DFT results

formula; space group; method; result
Nb4InGaC2; P-6m2; DFT-r2SCAN; bulk modulus 178 GPa
FeNbO4; I-4m2; r²SCAN+U; electron mass (in the ab plane) 0.39 m_e
Fr2Pt3Te4; Fmmm; DFT-HSE06; calculated band gap 1.68 eV
Hf4InSiC2; P-6m2; DFT-r2SCAN; resistivity times mean free path along worst axis 25.8 ×10⁻¹⁶ Ω m²
AsP; P3m1, no. 156; r²SCAN+rVV10; resistivity times mean free path along worst axis 229 ×10⁻¹⁶ Ω m²
LT-Li6PS5I; -; DFT-r2SCAN; "elastic constant (C11) 49.8 GPa; elastic constant (C12) 19.9 GPa; elastic constant (C13) 19.0 GPa; elastic constant (C22) 49.9 GPa; elastic constant (C23) 16.8 GPa; elastic constant (C33) 48.3 GPa"
Mg2Zn3Ga4; Fmmm; DFT-r2SCAN; "interband ε2 (0.5 eV) 163; interband ε2 (0.75 eV) 115; interband ε2 (1 eV) 90; interband ε2 (1.25 eV) 70; interband ε2 (1.5 eV) 51; interband ε2 (2 eV) 24"
Ti10BBi6; P-31m, no. 162; DFT-r2SCAN; "plasma frequency 1.81 eV; rms Fermi velocity 1.94 ×10⁵ m/s; resistivity times mean free path 31.9 ×10⁻¹⁶ Ω m²; lowest plasma frequency 1.59 eV; highest plasma frequency 2.20 eV; resistivity times mean free path along best axis 23.6 ×10⁻¹⁶ Ω m²"
Ni4Al3Si; P4/mmm, no. 123; DFT-r2SCAN; "electrons per atom (filled shells, Ni 3d) 9.0; band centre from the Fermi level (filled shells, Ni 3d) -2.61 eV; electrons per atom (filled shells, Al 3p) 2.4; band centre from the Fermi level (filled shells, Al 3p) -4.71 eV; electrons per atom (filled shells, Si 3p) 3.0; band centre from the Fermi level (filled shells, Si 3p) -5.66 eV"
Ti3Rh5; Pbam, no. 55; DFT-r2SCAN; "wavelength (dip in reflectance) 560 nm; reflectance (dip in reflectance) 56 %"
La2CoInSn; P4/mmm, no. 123; DFT-r2SCAN; energy of formation -0.50 eV/atom
Li5Fe5Si7O24; P1, no. 1; r²SCAN+U; "nearest neighbours (Si–O) 1.59 Å; nearest neighbours (Fe–O) 1.79 Å; nearest neighbours (Li–O) 1.86 Å"
Ni2Co(PO4)2; P2_1, no. 4; r²SCAN+U; "hole mass (along a) 9.7 m_e; hole mass (along b) 14 m_e"
Pd5PtAl2; Pbam, no. 55; DFT-r2SCAN; states at the Fermi level 0.75 per eV per atom
K2NiF4-type rubidium tetrachlorocadmate; -; r²SCAN+rVV10 shifted to the HSE06 gap; "refractive index at 589 nm (across c) 1.68; refractive index at 589 nm (along c) 1.69"
La3Au4Al2; C2/m, no. 12; DFT-r2SCAN; "field gradient Vzz (Al) 2.10 ×10²¹ V/m²; field gradient's asymmetry (Al) 0.68; quadrupole coupling size (Al) 7.43 MHz; highest NQR line (Al) 2.07 MHz"
Cu2CdIn2Se5; Cm, no. 8; r²SCAN+rVV10; "shear modulus 20.5 GPa; Young's modulus 55.4 GPa; Poisson ratio 0.35; density 5.73 g/cm³; hydrostatic bulk modulus 61.8 GPa; universal anisotropy index 1.1"
CePtIn; P-62m, no. 189; DFT-r2SCAN; "magnetisation 0.17 T; spin polarisation at Fermi level 45 %"
Sr2Au2BiP; P-6m2, no. 187; r²SCAN+rVV10; energy of formation -0.85 eV/atom
LiY2Ti2O5S2; Immm, no. 71; DFT-r2SCAN; "interband ε2 (0.5 eV) 2.0; interband ε2 (0.75 eV) 4.3; interband ε2 (1 eV) 4.6; interband ε2 (1.25 eV) 1.8; interband ε2 (1.5 eV) 0.23; interband ε2 (2 eV) 0.07"
BaNiCuSb2; I-4m2; DFT-r2SCAN; "plasma frequency 3.67 eV; rms Fermi velocity 5.70 ×10⁵ m/s; resistivity times mean free path 21.5 ×10⁻¹⁶ Ω m²; lowest plasma frequency 3.02 eV; highest plasma frequency 3.95 eV; resistivity times mean free path along best axis 19.0 ×10⁻¹⁶ Ω m²"
NiRh12Ir3; P4/mmm; DFT-r2SCAN; energy of formation 0.00 eV/atom
Ta5Nb6W; Immm, no. 71; DFT-r2SCAN; "mean Bader basin volume (Ta) 18.6 Å³; mean Bader basin volume (Nb) 16.7 Å³; mean Bader basin volume (W) 20.9 Å³"
Cs3NaMn2Cl9; P-3m1, no. 164; r²SCAN+U+rVV10; net moment 0.60 μB/atom